{"formula": "AgInTe2", "sg": "I41/amd", "xc": "r²SCAN", "net magnetic moment [μB/atom]": 0.0}
{"formula": "cubic CoO2", "sg": "No. 205", "xc": "r2SCAN+U", "shear modulus [GPa]": 182.9, "Young's modulus [GPa]": 448}